Computed values

Task: estimate the hybrid DFT (HSE06) result for Nb1 O8 Ti3 (space group Immm).
Answer: density of states within about 0.4 eV of the Fermi level 0.400 states/eV per atom

Q: What does hybrid DFT (HSE06) give for a neutral Cu-on-Al antisite in Mo5CuAl2 (space group P-4m2) (32-atom cell)?
A: The density of states within about 0.4 eV of the Fermi level is 0.431 states/eV per atom.

Q: What does DFT (PBEsol) give for Sc5Pd2Au (space group I4/mcm)?
A: The density of states within about 0.4 eV of the Fermi level is 1.160 states/eV per atom.

Task: estimate the BEEF-vdW result for Zr(Ta) in C1 In1 Nb1 Ta1 (space group P-6m2) (1 out of 8).
Answer: density of states within about 0.4 eV of the Fermi level 0.426 states/eV per atom

Q: What does DFT (r2SCAN) give for Ti substituting for Pd (site 2 of 2) in TiAl3-type Pd3In (space group I4/mmm) (1 in 24)?
A: The density of states within about 0.4 eV of the Fermi level is 0.440 states/eV per atom.

Task: estimate the DFT (PBEsol) result for Hf4 Zn1 (space group Fmmm).
Answer: density of states within about 0.4 eV of the Fermi level 1.054 states/eV per atom

Task: estimate the DFT (PBEsol) result for Ag(Pt) in Co1 O2 Pt1 (space group R-3m) (1 out of 7) (remark: doubtful: the average over energy may be far from the value at the Fermi level itself, and can even change the other way).
Answer: density of states within about 0.4 eV of the Fermi level 0.261 states/eV per atom

Q: What does HSE06+D3(BJ) give for Ge substituting for Nb in 2H-NbS2 (space group P63/mmc) (1 in 8) (remark: doubtful: the cells may differ in a second way, such as a distortion that only some of them made, so their differences needn't come from the stated change)?
A: The density of states within about 0.4 eV of the Fermi level is 0.402 states/eV per atom.

Task: estimate the DFT (r2SCAN) result for neutral V(Sr) (16-fold site) in Al6 Sr5 (space group P-6m2) (33-atom supercell).
Answer: density of states within about 0.4 eV of the Fermi level 0.610 states/eV per atom

Task: estimate the DFT (r2SCAN) result for Mn(V) (site 1 of 3) in C3 Ta2 Ti1 V3 (space group P3m1) (1 out of 12).
Answer: density of states within about 0.4 eV of the Fermi level 0.516 states/eV per atom, spin polarisation near the Fermi level -5.49 %, net spin moment of the cell 2.048 μB and largest spin moment on one atom 2.654 μB

Q: What does HSE12s give for Pt(Pd) (site 3 of 4) in Ca2 Pd9 Zr1 (space group P4/mmm) (1 out of 18)?
A: The density of states within about 0.4 eV of the Fermi level is 0.313 states/eV per atom.

Q: What does DFT (r2SCAN) give for N(S) (site 1 of 3) in In6 S5 Se3 (space group R3m) (1 out of 10)?
A: The density of states within about 0.4 eV of the Fermi level is 0.144 states/eV per atom.

Task: estimate the DFT (PBEsol) result for neutral V(Hf) (site 3 of 3) in C3 Ga2 Hf5 (space group P-1) (30-atom supercell).
Answer: density of states within about 0.4 eV of the Fermi level 0.310 states/eV per atom

Q: What does mBEEF give for HfZrIr6B (space group F-43m)?
A: The density of states within about 0.4 eV of the Fermi level is 0.342 states/eV per atom and the energy of mixing from Zr2Ir6B and Hf2Ir6B in the Fm-3m structure is 0.939 meV/atom.

Task: estimate the vdW-DF2 result for Ir4Ru5 (space group I4/mmm).
Answer: density of states within about 0.4 eV of the Fermi level 0.932 states/eV per atom

Q: What does DFT-LDA give for neutral V(In) (next to 2 In and 10 Sn) in In3 Sn5 (space group Pmmm) (32-atom supercell)?
A: The density of states within about 0.4 eV of the Fermi level is 0.501 states/eV per atom.

Q: What does vdW-DF3-opt1 give for Li(Pd) in kotulskite (palladium monotelluride) (1 out of 16)?
A: The density of states within about 0.4 eV of the Fermi level is 0.517 states/eV per atom.

Task: estimate the DFT (PBEsol) result for Ag5 Al6 Au1 Sc6 (space group P3).
Answer: density of states within about 0.4 eV of the Fermi level 0.471 states/eV per atom and energy of mixing from ScAuAl and ScAgAl in the P-62c structure -3.096 meV/atom

Q: What does DFT (PBEsol) give for Mg3 Sn1 Zn8 (space group P3m1)?
A: The density of states within about 0.4 eV of the Fermi level is 0.291 states/eV per atom.

Task: estimate the DFT (r2SCAN) result for a neutral Zr vacancy (site 1 of 5) in Hf2Zr5C3N4 (space group Cm) (42-atom cell).
Answer: density of states within about 0.4 eV of the Fermi level 0.214 states/eV per atom

Task: estimate the hybrid DFT (HSE06) result for Ir2 La1 Ta2 (space group I4/mmm).
Answer: density of states within about 0.4 eV of the Fermi level 0.507 states/eV per atom, shear modulus (Hill average) 61.59 GPa, Young's modulus (Hill average) 164.2 GPa, elastic constant C11 276.1 GPa, elastic constant C12 130.7 GPa and elastic constant C13 117.8 GPa

Q: What does HSEsol give for Rh3In3Ga (space group R-3m)?
A: The density of states within about 0.4 eV of the Fermi level is 0.406 states/eV per atom.

Q: What does r2SCAN+rVV10 give for Zn substituting for Al (next to 6 Al and 6 Mn) in MnAl2 (space group Cmcm) (1 in 24) (remark: not the ground state)?
A: The density of states within about 0.4 eV of the Fermi level is 0.439 states/eV per atom, the spin polarisation near the Fermi level is -31.27 %, the net spin moment of the cell is 29.08 μB and the largest spin moment on one atom is 2.830 μB.

Q: What does DFT (PBEsol) give for Cu2 Ga1 Ge1 La1 (space group I4mm)?
A: The density of states within about 0.4 eV of the Fermi level is 0.391 states/eV per atom.

Task: estimate the M11-L result for Cd(Si) in C54-titanium disilicide (25% Cd-doped).
Answer: density of states within about 0.4 eV of the Fermi level 0.742 states/eV per atom

Q: What does BEEF-vdW give for a vanadium atom occupying a niobium lattice site in Nb3 Te4 (space group P63/m) (1 out of 12)?
A: The density of states within about 0.4 eV of the Fermi level is 0.497 states/eV per atom.

Task: estimate the DFT (PBEsol) result for Pt substituting for Ag in La3Rh2Ag2Ge4 (space group Immm) (1 in 6) (remark: doubtful: it relaxed to a cell whose proportions differ from the given one's by over 8%).
Answer: density of states within about 0.4 eV of the Fermi level 0.600 states/eV per atom

Task: estimate the hybrid DFT (HSE06) result for Ge1 Ir1 Y1 (space group Pnma).
Answer: density of states within about 0.4 eV of the Fermi level 0.253 states/eV per atom

Q: What does DFT (PBEsol) give for Ba3 Pd2 Zn4 (space group C2/m)?
A: The density of states within about 0.4 eV of the Fermi level is 0.610 states/eV per atom.

Q: What does hybrid DFT (HSE06) give for Mn1 Ni1 (space group P2/m)?
A: The density of states within about 0.4 eV of the Fermi level is 0.333 states/eV per atom, the spin polarisation near the Fermi level is -36.36 % and the largest spin moment on one atom is 3.804 μB.

Task: estimate the vdW-DF2 result for a neutral O interstitial in Ni2CuAl3 (space group P21/m) (24-atom cell).
Answer: density of states within about 0.4 eV of the Fermi level 0.289 states/eV per atom

Task: estimate the DFT (PBEsol) result for Co1 Ge4 Ni7 (space group Pm).
Answer: density of states within about 0.4 eV of the Fermi level 0.501 states/eV per atom